{"compound": "TiRu", "space_group": "Pm-3m", "system": "zinc replacing ruthenium", "method": "optB86b-vdW on r2SCAN geometries", "remark": "not checked against measurements", "solution energy (against bulk Zn and bulk Ru) [eV]": 1.37}
{"compound": "O vacancy near the monoclinic-HfO2(001)/amorphous-SiO2 interface", "system": "0.6 Å into the a-SiO2 from interface 1", "method": "HSE06", "remark": "one site in one model; shallow levels aren't counted", "stable charge with the Fermi level at the VBM of monoclinic HfO2 [e]": 2, "stable charge with the Fermi level at the CBM of monoclinic HfO2 [e]": -1}
{"compound": "amorphous 1:4:1 indium-gallium-zinc oxide", "system": "O atom (bonded to 2 In and 1 Ga; 2.46 Å from the defect) at interstitial H (charge -1; as a hydroxyl; nearest metals Zn at 2.4 Å, Ga at 2.5 Å, Zn at 2.6 Å, Ga at 2.6 Å and In at 3.1 Å)", "method": "r²SCAN", "remark": "such values missed their lab check; a learned potential made the glass; metals trap two of the electrons, and in HSE06 such forms are almost never as stable as charge +1; includes a lasting rearrangement of the glass", "quadrupole coupling C_Q of ¹⁷O [MHz]": 5.08, "field-gradient asymmetry η": 0.65}
{"compound": "nickel monoaluminide", "space_group": "Pm-3m", "system": "Mn-C pair (Mn on Al's site and C off-centre on a vacant Ni site), CsCl prototype, 108 atoms in the defect-free supercell", "method": "RPBE on rescaled r2SCAN geometries", "remark": "not checked against measurements; the lone C has another site of nearly the same energy; may include binding to the vacancy beside C", "binding energy (of the most stable configuration found, positive if they attract) [eV]": 0.682}
{"compound": "bare wurtzite ZnO(10-10)", "system": "Cl atom (bonded to Mo) of intact adsorbed MoO2Cl2, coverage 0.75 per nm²", "method": "r2SCAN+rVV10", "remark": "partly dissociated, with a bond stretched by over 18%; at best metastable, as a reacted form is lower", "bond length Cl-Mo [Å]": 2.27, "height above the adsorbate-free surface's top heavy atom [Å]": 3.3}
{"compound": "amorphous Ga-Zn-O with Ga:Zn = 1:5", "system": "O atom (neighbours Zn at 1.96 Å (which has 4 O), Zn at 1.96 Å (4 O), Zn at 2.01 Å (4 O), Zn at 2.02 Å (4 O)), sample 7, generated by quenching, no defect introduced, smeared by 1 eV, energy axis anchored to the peak position measured for ZnO", "method": "LAK with a full core hole on r2SCAN geometries", "remark": "not checked against measurements; a learned potential made the glass", "peak cross-section of the O K-edge absorption (1st of 3 peaks) [Mb]": 0.86, "peak cross-section of the O K-edge absorption (2nd of 3 peaks) [Mb]": 0.84, "peak cross-section of the O K-edge absorption (3rd of 3 peaks) [Mb]": 0.48}
{"compound": "bare Cu(100) surface", "system": "Si atom (in SiH2; bonded to 2 H, and to 4 Cu of the surface) of reacted SiH2I2 (split into SiH2 (on Cu) and 2 × I (on Cu)), surface concentration Γ = 0.99 nm⁻²", "method": "RPBE ΔSCF on r2SCAN+rVV10 geometries", "remark": "its lab check passed, but had no case like this; other products may be lower", "core-level Si 2p3/2 binding energy (from the Fermi level, calibrated to one measured line) [eV]": 99.15}
{"compound": "InGaZnO4", "space_group": "P2/m", "system": "Al on Ga's site next to interstitial O, with its cations ordered, net spin 1 μB at charge +1 and 0 μB at charge 0", "method": "HISS", "remark": "this method missed its lab check", "transition level above valence band (+1/0) [eV]": 1.19, "transition level below conduction band (+1/0) [eV]": 2.85}
{"compound": "β-silicon nitride", "system": "carbon–titanium complex (C_Si–Ti_Si), charge +1, spin 1/2, about C1 symmetry, nucleus: Si with 4 N at 1.72 to 1.73 Å, 1.72 Å from the atom with the most spin, the higher in isotropic coupling's size of 2 such", "method": "DD-PBE0 on HSE06 geometries", "remark": "the isotropic part lacks core polarization", "isotropic ²⁹Si hyperfine coupling a [MHz]": 31.9, "axial ²⁹Si hyperfine coupling b (A∥ = a + 2b) [MHz]": 0.55}
{"compound": "cubic diamond (carbon)", "system": "magnesium–tin complex (Mg_C–Sn_C), charge +1, spin 1/2, about Cs symmetry, nucleus: C with 3 C at 1.50 to 1.52 Å and 1 Sn at 1.99 Å, with the most spin, mean of 2 alike", "method": "DD-PBE0 on HSE06 geometries", "isotropic ¹³C hyperfine coupling a [MHz]": 29.4, "axial ¹³C hyperfine coupling b (A∥ = a + 2b) [MHz]": 20.6, "net spin on the atom (in its Voronoi cell) [electrons]": 0.167}
{"compound": "α-cristobalite SiO2(101) with 4.9 F per nm²", "system": "etch step (*O)SiF3 + HF(g) + NH3(g) → *OH + NH3(g) + SiF4(g) (HF breaking the last Si-O back bond, with NH3 as the proton's relay; once the site has reacted with 2 HF), 1.63 nm² cell", "method": "transition-state theory on rev-vdW-DF2//r2SCAN+rVV10", "remark": "r2SCAN+rVV10 missed its lab check on barriers; a barrierless path may exist; a higher saddle may lie on the way; the products lie above the transition state; the saddle covers only a later part of the step", "log10 of the rate constant of crossing the barrier in s⁻¹ (from the start of the path, 25 °C)": 6.6, "log10 of the rate constant of crossing the barrier in s⁻¹ (from the start of the path, 250 °C)": 9.3, "log10 of the rate constant of crossing the barrier in s⁻¹ (from the start of the path, 600 °C)": 10.8}
{"compound": "C(CH2CH3)(Si)CHCHCHCH ring adsorbed on Co/Si-terminated CoSi2(110)", "method": "optB88-vdW//rev-vdW-DF2", "remark": "the same calculation in rev-vdW-DF2 missed its lab check", "formation energy (against CH4(g), SiH4(g) and H2(g)) [eV]": 5.96}